Calculated properties

Compound  System  Theory  Remark  Defect level (+1/-1) above EV of 4H-SiC [eV]
near-interfacial H_i defect in the SiO2-on-4H-SiC(1-100) structure  2.9 Å into the 4H-SiC from interface 1, bonded to 1 C + 1 Si at charge +1, bonded to 3 Si at charge -1  HISS  one site in one model; its depth differs with its charge; the same calculation in HSE06 missed its lab check  2.27